Computed values

crystal & space group & case & theory & remark & EA [eV] & experiment \\
\hline
monoclinic ZnCdSeTe & Cc, no. 9 & (010) facet, 12.9 Å film & optB88-vdW & - & 4.18 & - \\
hexagonal SnSc$_{4}$C$_{2}$Se & P$\bar{6}$m2, no. 187 & (11$\bar{2}$0) facet, 8.5 Å film & HSE06 & - & 3.35 & - \\
orthorhombic SnGe$_{3}$ & Pmm2, no. 25 & (110) facet, 10.6 Å film, hydrogen-capped & r2SCAN & - & 3.58 & - \\
orthorhombic VTi$_{2}$WO$_{8}$ & Cmmm, no. 65 & (100) facet, 9.8 Å film & r2SCAN & not the ground state & 4.98 & - \\
ZrI$_{2}$ & - & neutral I vacancy (site 1 of 2) in a sheet, 36-atom cell & r2SCAN & - & 3.66 & - \\
orthorhombic Hg$_{2}$Cd$_{3}$S$_{5}$ & Imm2, no. 44 & (100) facet, 8.3 Å film & HLE17 & - & 5.40 & - \\
ZnBi2F12 & - & neutral Bi vacancy in a sheet, 30-atom cell & BEEF-vdW & doubtful & 9.93 & - \\
ZrS2I2 & - & As substituting for S (site 2 of 2) in a sheet, 1 in 12 & r2SCAN+rVV10 & - & 5.10 & - \\
orthorhombic Al$_{2}$GaB$_{2}$N$_{5}$ & Imm2, no. 44 & (010) facet, 21.4 Å film & r2SCAN & - & 1.81 & - \\
monoclinic BiBaBO$_{4}$ & C2/m, no. 12 & (110) facet, 9.5 Å film & PBEsol & - & 2.76 & - \\
Al1 Bi1 Pt2 Zr2 (110) surface & I-42d, #122 & 4.5 Å film & HISS+SOC & - & 3.84 & - \\
monoclinic Cd$_{5}$MgTe$_{6}$ & Cm, no. 8 & (010) facet, 6.9 Å film & r2SCAN & - & 3.57 & - \\
hexagonal Ge$_{5}$Si & P$\bar{6}$2m, no. 189 & (10$\bar{1}$1) facet, 8.8 Å film, hydrogen-capped & LDA & - & 3.53 & - \\
hexagonal ScRbTe$_{2}$ & P6$_{3}$/mmc, no. 194 & (11$\bar{2}$0) facet, 8.5 Å film & r2SCAN & - & 2.88 & - \\
Lu2ZrO5 & Cmcm & (001) surface, 16.1 Å film & mBEEF & - & 1.44 & - \\
GaInSeTe & - & free-standing 2D crystal & r2SCAN+D3(BJ)-ATM & doubtful & 4.64 & - \\
orthorhombic BiLi$_{9}$Sb$_{2}$ & Immm, no. 71 & (001) facet, 13.9 Å film & PBEsol & - & 2.92 & - \\
Cu2ZnSiSSe3 & Cm & (010) surface, 15.4 Å film & r2SCAN+rVV10 & - & 4.06 & - \\
orthorhombic CdTe & Pnma, no. 62 & (010) facet, 9.5 Å film & sX-LDA & - & 3.75 & CdTe (cubic, F-43m): electron affinity 4.28 eV \\
orthorhombic antiperovskite Ba$_{3}$GeO & - & (001) facet, 14.9 Å film & HISS & - & 1.34 & - \\
HBiSe$_{2}$O$_{6}$ & - & free-standing 2D crystal & HSE06 & doubtful & 1.77 & - \\
cubic MoNaF$_{6}$ & Fm$\bar{3}$m, no. 225 & (001) facet, 8.3 Å film & SCAN+rVV10 & - & 5.59 & - \\
monoclinic SrTeO$_{4}$ & P2/c, no. 13 & (010) facet, 12.1 Å film & HSE06 & - & 2.70 & - \\
orthorhombic CdSrRaSb$_{2}$ & Cmc2$_{1}$, no. 36 & (110) facet, 9.4 Å film & HISS & - & 1.96 & - \\
Zn$_{2}$BeTe$_{3}$ & - & film with its surfaces parallel to the (100) planes, about 8 Å thick ({110} on the underlying cubic axes), with S for the outermost Te & HISS & - & 3.42 & - \\
dehydroxylated pyrophyllite (Al$_{2}$Si$_{4}$O$_{11}$) & - & free-standing 2D crystal, 1 layer & HSE06+D3 & - & 1.85 & - \\
Pt$_{3}$MnO$_{8}$ & - & Cr-for-Pt substitution in a sheet, 1 in 9 & r2SCAN+rVV10 & - & 7.14 & - \\
ScSbSe$_{2}$Te & - & neutral Te vacancy (next to 3 Sb) in a sheet, 30-atom cell & r2SCAN & doubtful & 4.55 & - \\
monoclinic MgGeN$_{2}$ & P2$_{1}$/c, no. 14 & (001) facet, 8.3 Å film & LDA & - & 3.91 & - \\
monoclinic Al$_{2}$O$_{3}$ & P2$_{1}$/c, no. 14 & (010) facet, 18.0 Å film & rVV10 & - & 4.29 & Al2O3 (amorphous): electron affinity 3 eV \\
MgTiO3 & P-1 & (010) surface, 9.7 Å film & r2SCAN & - & 3.80 & - \\
KCNS & - & film with its surfaces parallel to the (010) planes, about 13 Å thick & PBEsol & - & 1.89 & - \\